| Compound | Symmetry | System | Functional | Remark | Relaxed ΔW$_{sep}$ per Ti atom (bulk-to-surface E$_{seg}$, negative if embrittling) [eV] | Relative change in relaxed W$_{sep}$ vs. the pure crystal [%] |
|---|---|---|---|---|---|---|
| Ir | Fm$\bar{3}$m, No. 225 | cleavage through a sheet of Ti on Ir sites in the (111) plane, 3.91 Ti atoms/nm² (1 per 4 primitive surface cells), charge-neutral supercell, cleaved between atomic layers 2.22 Å apart | RPBE on rescaled r2SCAN geometries | the same calculation in r2SCAN missed its lab check | 0.44 | 6.5 |